Formula, Symmetry, System, Functional, Remark, Result
monoclinic HfO2, P21/c, "Zr on Hf's site next to interstitial H, charge 0, spin 1/2, about C1 symmetry", HSE06, this charge is never the stable one, total hydrogen spin population 0.01 electrons; total hafnium spin population 0.20 electrons; total oxygen spin population 0.30 electrons; total zirconium spin population 0.48 electrons
monoclinic zirconia, "P21/c, No. 14", "hydrogen-tantalum pair (H_i–Ta_Zr), spin-1/2 center with charge -1 and roughly C1 symmetry", PBEsol on HSE06 geometries, -, total hydrogen spin population 0.01 electrons; total oxygen spin population 0.26 electrons; total tantalum spin population 0.49 electrons; total zirconium spin population 0.25 electrons
zircon-type ZrSiO4, -, "hydrogen-lanthanum pair (H_i–La_Zr), spin-1/2 center with charge -1 and roughly C1 symmetry", PBEsol on HSE06 geometries, this charge is never the stable one, total hydrogen spin population 0.01 electrons; total lanthanum spin population 0.01 electrons; total oxygen spin population 0.21 electrons; total silicon spin population 0.03 electrons; total zirconium spin population 0.74 electrons
rock-salt magnesium oxide, -, "hydrogen-titanium pair (H_i–Ti_Mg), -1 charge state, spin-1, near-C_3v symmetry", DD-PBE0 on HSE06 geometries, -, total hydrogen spin population 0.06 electrons; total magnesium spin population 0.07 electrons; total oxygen spin population 0.23 electrons; total titanium spin population 1.65 electrons